* Cs2AuMnBr6 (I4/mmm), (100) surface, 15.4 Å film: PBEsol surface energy 0.12 J m⁻²